First-principles data

formula, symmetry, case, functional, remark, CBM depth below vacuum [eV]
YLaO4, "Cm, monoclinic", "(010)-oriented surface, slab thickness = 7.9 Å", r2SCAN meta-GGA, -, 0.81
TiZr2Se6, -, freestanding sheet, HSE06 hybrid DFT, -, 5.07
ScAgF4, P21/c, "(010) surface, 7.8 Å film", r2SCAN meta-GGA, -, 3.88
Ba2SeTe, Pmmn, "(010) surface, 6.8 Å film", HSE06 hybrid DFT, -, 2.03
Al2Mg2Se5, "P-3m1, trigonal", "freestanding sheet, 2L", HSE12s, -, 3.21
CeTi2O6, P-31m, "(10-11) surface, 13.0 Å film", r2SCAN+rVV10, -, 5.49
AlFeLa2O6, "I4/m, tetragonal", "(100)-oriented surface, slab thickness = 5.4 Å", r2SCAN+rVV10, not the ground state, 3.47
Zn2CdTe3, Cmc21, "(100) surface, 13.1 Å film", SG4, -, 3.59
Sr4SbBr5, C2/m, "(100) surface, 9.2 Å film", optB86b-vdW, -, 2.19
SrO, -, "(10-11) film, about 15 Å thick, with S for the outermost O", HSE06 hybrid DFT, -, 4.98
TiHf3S8, "R-3m, rhombohedral", "freestanding sheet, 2L", DFT-LDA, -, 5.80
SnSi3CGe3, "R3m, rhombohedral", "(11-20)-oriented surface, slab thickness = 7.6 Å", r2SCAN meta-GGA, -, 4.79